Relaxed structures from a DFT study of these cases:
- Nb in place of one Mo atom 1.1 Å below the Si-terminated tetragonal MoSi2(112) surface
- Nb in place of one Mo atom 3.1 Å below the Si-terminated tetragonal MoSi2(112) surface
- Nb in place of one Mo atom 5.0 Å below the Si-terminated tetragonal MoSi2(112) surface

They can include metastable forms, forms that only their symmetry keeps from distorting, and reference structures, such as a clean host or a free molecule. Many lattices were held, and may come from another functional. Learned potentials proposed many of the starting structures, and made any amorphous part.

A slab (19 Mo, 1 Nb and 48 Si atoms), relaxed in rev-vdW-DF2 with the first 20 atoms held:
68
Lattice="9.0932 0 0 -4.5466 9.0856 0 0 0 24" pbc="T T F"
Si 2.273 3.452 5.5
Si 6.82 3.452 5.5
Si -2.273 7.995 5.5
Si 2.273 7.995 5.5
Si 0 2.289 6.172
Si 4.546 2.289 6.172
Si 0 6.832 6.172
Si 4.546 6.832 6.172
Mo 2.273 1.168 6.82
Mo 6.82 1.168 6.82
Mo -2.273 5.711 6.82
Mo 2.273 5.711 6.82
Si 0 0.047 7.468
Si 4.546 0.047 7.468
Si 0 4.59 7.468
Si 4.546 4.59 7.468
Si 2.273 3.426 8.141
Si 6.82 3.426 8.141
Si -2.273 7.969 8.141
Si 2.273 7.969 8.141
Mo 0 2.294 8.788
Mo 4.547 2.294 8.789
Mo 0 6.835 8.788
Mo 4.547 6.835 8.788
Si 2.273 1.161 9.403
Si 6.82 1.163 9.403
Si -2.273 5.706 9.409
Si 2.273 5.705 9.401
Si 0 0.007 10.096
Si 4.547 0.007 10.096
Si -0.001 4.553 10.102
Si 4.548 4.554 10.101
Mo 2.272 3.423 10.74
Mo 6.819 3.425 10.742
Mo -2.275 7.967 10.744
Mo 2.272 7.964 10.735
Si -0.002 2.302 11.433
Si 4.549 2.304 11.432
Si -0.003 6.845 11.436
Si 4.552 6.846 11.435
Si 2.273 1.135 12.071
Si 6.818 1.145 12.074
Si -2.274 5.683 12.104
Si 2.274 5.684 12.07
Mo -0.004 0.018 12.707
Mo 4.544 0.019 12.707
Mo 0 4.557 12.718
Mo 4.544 4.56 12.712
Si 2.275 3.4 13.292
Si 6.822 3.401 13.315
Si -2.269 7.939 13.329
Si 2.282 7.939 13.284
Si -0.012 2.292 14.204
Si 4.533 2.29 14.204
Si -0.012 6.831 14.21
Si 4.523 6.836 14.219
Mo 2.27 1.111 14.624
Mo 6.813 1.102 14.625
Mo 2.275 5.658 14.62
Nb -2.273 5.638 14.758
Si 4.488 0.028 15.307
Si 9.025 0.044 15.308
Si 0.022 4.542 15.342
Si 4.475 4.535 15.327
Si 2.038 7.865 15.739
Si 2.167 3.326 15.755
Si 6.679 3.263 15.792
Si -2.531 7.938 15.824

A slab (19 Mo, 1 Nb and 48 Si atoms), relaxed in rev-vdW-DF2 with the first 20 atoms held:
68
Lattice="9.0932 0 0 -4.5466 9.0856 0 0 0 24" pbc="T T F"
Si 2.273 3.452 5.5
Si 6.82 3.452 5.5
Si -2.273 7.995 5.5
Si 2.273 7.995 5.5
Si 0 2.289 6.172
Si 4.546 2.289 6.172
Si 0 6.832 6.172
Si 4.546 6.832 6.172
Mo 2.273 1.168 6.82
Mo 6.82 1.168 6.82
Mo -2.273 5.711 6.82
Mo 2.273 5.711 6.82
Si 0 0.047 7.468
Si 4.546 0.047 7.468
Si 0 4.59 7.468
Si 4.546 4.59 7.468
Si 2.273 3.426 8.141
Si 6.82 3.426 8.141
Si -2.273 7.969 8.141
Si 2.273 7.969 8.141
Mo 0 2.294 8.788
Mo 4.547 2.294 8.788
Mo 0 6.836 8.788
Mo 4.547 6.836 8.788
Si 2.273 1.161 9.403
Si 6.82 1.163 9.403
Si -2.273 5.706 9.409
Si 2.273 5.705 9.401
Si 0.001 0.007 10.096
Si 4.548 0.007 10.096
Si 0 4.553 10.101
Si 4.549 4.554 10.101
Mo 2.273 3.423 10.74
Mo 6.821 3.424 10.741
Mo -2.273 7.967 10.743
Mo 2.274 7.964 10.735
Si -0.003 2.304 11.433
Si 4.548 2.303 11.433
Si -0.007 6.846 11.436
Si 4.548 6.845 11.437
Si 2.274 1.134 12.072
Si 6.821 1.144 12.074
Si -2.273 5.682 12.104
Si 2.273 5.684 12.07
Mo 0 0.018 12.707
Mo 4.549 0.018 12.705
Mo 0.001 4.559 12.717
Mo 4.546 4.557 12.713
Si 2.278 3.4 13.291
Si 6.818 3.402 13.315
Si -2.276 7.938 13.328
Si 2.267 7.939 13.285
Si 0.006 2.289 14.204
Si 4.549 2.29 14.213
Si 0.017 6.837 14.222
Si 4.55 6.832 14.218
Mo 2.277 1.111 14.624
Mo 6.826 1.104 14.625
Mo 2.272 5.66 14.618
Nb -2.274 5.639 14.76
Si 0.04 0.026 15.307
Si 4.601 0.025 15.302
Si 0.05 4.536 15.335
Si 4.503 4.53 15.329
Si 2.45 7.871 15.748
Si 2.268 3.332 15.754
Si 6.862 3.266 15.798
Si -2.098 7.949 15.83

A slab (19 Mo, 1 Nb and 48 Si atoms), relaxed in rev-vdW-DF2 with the first 20 atoms held:
68
Lattice="9.0932 0 0 -4.5466 9.0856 0 0 0 24" pbc="T T F"
Si 2.273 3.452 5.5
Si 6.82 3.452 5.5
Si -2.273 7.995 5.5
Si 2.273 7.995 5.5
Si 0 2.289 6.172
Si 4.546 2.289 6.172
Si 0 6.832 6.172
Si 4.546 6.832 6.172
Mo 2.273 1.168 6.82
Mo 6.82 1.168 6.82
Mo -2.273 5.711 6.82
Mo 2.273 5.711 6.82
Si 0 0.047 7.468
Si 4.546 0.047 7.468
Si 0 4.59 7.468
Si 4.546 4.59 7.468
Si 2.273 3.426 8.141
Si 6.82 3.426 8.141
Si -2.273 7.969 8.141
Si 2.273 7.969 8.141
Mo 0 2.296 8.786
Mo 4.547 2.292 8.791
Mo 0 6.836 8.79
Mo 4.546 6.835 8.786
Si 2.273 1.162 9.405
Si 6.82 1.162 9.406
Si -2.274 5.705 9.403
Si 2.273 5.705 9.403
Si 0 0.005 10.097
Si 4.547 0.009 10.101
Si -0.001 4.549 10.102
Si 4.546 4.551 10.096
Mo 2.277 3.427 10.741
Mo 6.812 3.426 10.743
Mo -2.271 7.964 10.741
Mo 2.268 7.965 10.743
Si 0.001 2.308 11.432
Si 4.547 2.302 11.435
Si 0.001 6.845 11.435
Si 4.548 6.831 11.419
Si 6.813 1.149 12.089
Si 2.282 1.151 12.087
Si -2.275 5.68 12.079
Si 2.27 5.681 12.08
Mo 4.545 0.014 12.731
Mo -0.004 4.57 12.714
Mo 4.542 4.552 12.712
Nb -0.001 0.021 12.772
Si 2.275 3.403 13.311
Si 6.819 3.403 13.313
Si -2.234 7.939 13.297
Si 2.258 7.941 13.31
Si -0.019 2.308 14.233
Si 4.528 2.301 14.209
Si -0.025 6.825 14.203
Si 4.512 6.81 14.172
Mo -2.274 5.647 14.643
Mo 2.262 5.642 14.646
Mo 2.284 1.123 14.656
Mo 6.801 1.121 14.664
Si 4.482 0.042 15.348
Si -0.054 4.563 15.32
Si 4.492 4.571 15.317
Si 9.014 0.077 15.435
Si -2.604 7.863 15.731
Si 2.065 3.324 15.793
Si 6.597 3.335 15.795
Si 2.01 7.855 15.763

A slab (19 Mo, 1 Nb and 48 Si atoms), relaxed in rev-vdW-DF2 with the first 20 atoms held:
68
Lattice="9.0932 0 0 -4.5466 9.0856 0 0 0 24" pbc="T T F"
Si 2.273 3.452 5.5
Si 6.82 3.452 5.5
Si -2.273 7.995 5.5
Si 2.273 7.995 5.5
Si 0 2.289 6.172
Si 4.546 2.289 6.172
Si 0 6.832 6.172
Si 4.546 6.832 6.172
Mo 2.273 1.168 6.82
Mo 6.82 1.168 6.82
Mo -2.273 5.711 6.82
Mo 2.273 5.711 6.82
Si 0 0.047 7.468
Si 4.546 0.047 7.468
Si 0 4.59 7.468
Si 4.546 4.59 7.468
Si 2.273 3.426 8.141
Si 6.82 3.426 8.141
Si -2.273 7.969 8.141
Si 2.273 7.969 8.141
Mo 0.005 2.299 8.787
Mo 4.542 2.299 8.787
Mo -0.01 6.83 8.786
Mo 4.557 6.83 8.787
Si 2.274 1.162 9.408
Si 6.82 1.169 9.404
Si -2.273 5.704 9.41
Si 2.273 5.69 9.397
Si 0.013 0.014 10.102
Si 4.535 0.014 10.102
Si -0.001 4.55 10.105
Si 4.548 4.55 10.105
Mo 2.272 3.415 10.749
Mo 6.818 3.429 10.752
Mo -2.274 7.965 10.751
Nb 2.272 7.964 10.755
Si 0.003 2.301 11.436
Si 4.546 2.302 11.436
Si -0.009 6.837 11.44
Si 4.558 6.837 11.441
Si 2.274 1.14 12.087
Si 6.82 1.153 12.102
Si -2.274 5.682 12.085
Si 2.273 5.677 12.101
Mo 0.007 0.022 12.737
Mo 4.536 0.022 12.736
Mo -0.007 4.552 12.731
Mo 4.549 4.552 12.732
Si 2.28 3.399 13.311
Si 6.825 3.401 13.316
Si -2.267 7.942 13.311
Si 2.285 7.945 13.336
Si -0.019 2.288 14.207
Si 4.529 2.289 14.206
Si -0.023 6.826 14.209
Si 4.53 6.827 14.212
Mo -2.275 5.651 14.649
Mo 2.271 1.109 14.653
Mo 6.818 1.112 14.66
Mo 2.271 5.639 14.664
Si 4.485 0.033 15.34
Si 9.037 0.03 15.342
Si -0.057 4.564 15.335
Si 4.495 4.565 15.337
Si 2.035 3.315 15.787
Si 6.586 3.324 15.793
Si -2.526 7.859 15.782
Si 2.008 7.858 15.784
